Simulation summary

Within PBEsol+D3(BJ), Al4N2PAs in Pm, monoclinic is found to have an electronic DOS in a window of about ±0.2 eV centered on the Fermi energy of 0.090 states/eV per atom.
Hg2BiBr in R-3m, rhombohedral was studied in DFT-PBE, where its electronic DOS in a window of about ±0.2 eV centered on the Fermi energy equals 0.471 states/eV per atom and its average Fermi velocity equals 5.738 10⁵ m/s.
Within GFN1-xTB (tight binding), WSe3 in P4/nmm is found to have an electronic DOS in a window of about ±0.2 eV centered on the Fermi energy of 0.194 states/eV per atom and an energy per atom referenced to the P4/ncc structure of 254.7 meV atom⁻¹.
Ir4CoAl3 in P3m1, trigonal was studied in DFT-PBE, where its electronic DOS in a window of about ±0.2 eV centered on the Fermi energy equals 0.620 states/eV per atom, its spin polarization near EF equals -6.19 % and its max. atomic spin moment ms equals 1.033 μB.
Ti2CN in R-3m, rhombohedral was studied in DFT (LDA), where its electronic DOS in a window of about ±0.2 eV centered on the Fermi energy equals 0.344 states/eV per atom.
SrZrFe4 in F-43m, cubic (spin-unpolarized) was studied in DFT-PBE (remark: doubtful), where its electronic DOS in a window of about ±0.2 eV centered on the Fermi energy equals 2.255 states/eV per atom and its relative energy vs. the run started from ferromagnetic order equals 278.9 meV per Fe atom.
TiSn2Se6 in C2/m, monoclinic (uniaxial [010] strain of -1%) was studied in DFT (LDA), where its electronic DOS in a window of about ±0.2 eV centered on the Fermi energy equals 0.323 states/eV per atom.
VNbN2 in P3m1, trigonal (under 6 GPa pressure) was studied in revPBE, where its electronic DOS in a window of about ±0.2 eV centered on the Fermi energy equals 0.521 states/eV per atom and its average Fermi velocity equals 2.699 10⁵ m/s.
Within DFT-PBEsol, Li2MgHg in Fm-3m, cubic is found to have an electronic DOS in a window of about ±0.2 eV centered on the Fermi energy of 0.310 states/eV per atom and an average Fermi velocity of 10.49 10⁵ m/s.
Within DFT-r2SCAN, AgGeF6 in P-1 is found to have an electronic DOS in a window of about ±0.2 eV centered on the Fermi energy of 0.619 states/eV per atom.
Within AM05, MnFeAl2Sn2 in P-4m2 is found to have an electronic DOS in a window of about ±0.2 eV centered on the Fermi energy of 0.816 states/eV per atom, a spin polarization near EF of -61.85 % and a max. atomic spin moment ms of 1.747 μB.
Li2PdCd in Fm-3m, cubic (fixed Li2PdAg cell) was studied in DFT-r2SCAN, where its electronic DOS in a window of about ±0.2 eV centered on the Fermi energy equals 0.300 states/eV per atom.